Calculated properties

SCAN predicts that Ge2ZrTiO6 [Amm2] (remark: doubtful) has an electron effective mass of 1.84 electron masses.
PW91 gives ordered Ge0.5Si0.5O2 [No. 65] (at 6 GPa) an electron effective mass of 0.34 electron masses.
r²SCAN gives anatase titanium dioxide (-1% biaxial strain in the (100) plane) an electron effective mass of 0.61 electron masses. In the lab, unstrained TiO2 (anatase, I41/amd) shows an electron mass of 1 m_e (approximate).
r²SCAN gives Na2Pd3Se4 [Fddd] (remark: doubtful) an electron effective mass of 0.50 electron masses.
GLLB-SC gives MgGeSe2 [P3m1] an electron effective mass of 0.14 electron masses.
r²SCAN predicts that NaBiSn2O6 (sodium bismuth tin oxide) [No. 99] has an electron effective mass of 0.30 electron masses.
rev-vdW-DF2 predicts that BaSrHf2O6 [P4/mmm] (+2.4% uniaxial strain along [001], other dimensions held) has an electron effective mass of 0.47 electron masses.
LAK predicts that copper(I) perrhenate [No. 227] has an electron effective mass of 2.75 electron masses.
WC gives an ultrathin sheet of aluminum monoselenide an electron effective mass of 0.33 electron masses.
mBJ predicts that GaScAl2O6 (gallium scandium aluminum oxide) [No. 121] has an electron effective mass of 1.04 electron masses.
vdW-DF2 predicts that HfGe2SiO8 [C2/m] has an electron effective mass of 0.35 electron masses.
PBEsol gives ordered Zr0.5Ti0.5O2 [No. 31] (+2% biaxial strain in the (001) plane) an electron effective mass of 0.92 electron masses.
PBEsol gives strontium selenate [No. 216] (on the lattice of BaSeO4) an electron effective mass of 0.42 electron masses.
PBE predicts that ScYAl2O6 (scandium yttrium aluminum oxide) [No. 123] has an electron effective mass of 0.69 electron masses.
PBE gives ordered Cd0.5Mg0.5Cl2 [No. 82] an electron effective mass of 0.57 electron masses.
PBE predicts that SnGeSiS6 [No. 9] (-1% biaxial strain in the (001) plane) has an electron effective mass of 0.56 electron masses.
r²SCAN+rVV10 predicts that CsLiCdF4 (cesium lithium cadmium fluoride) [No. 123] has an electron effective mass of 0.57 electron masses.
LDA predicts that ScY2AlO6 [R3] has an electron effective mass of 1.71 electron masses.
GLLB-SC predicts that ordered Hf0.25Ti0.75O2 [No. 12] (remark: doubtful) has an electron effective mass of 1.28 electron masses.
r²SCAN gives HfSn3S8 (hafnium tin sulfide) [No. 166] (+1.5% biaxial strain in the (0001) plane) an electron effective mass of 0.43 electron masses.
PBEsol gives BaScO2I [No. 63] an electron effective mass of 0.51 electron masses.
r²SCAN predicts that TiGeSi2O8 [No. 71] has an electron effective mass of 1.15 electron masses.
SCAN gives ordered AlP0.375As0.625 [No. 38] an electron effective mass of 0.31 electron masses.
PBE gives Tl3VSe4 [I-43m] an electron effective mass of 1.46 electron masses.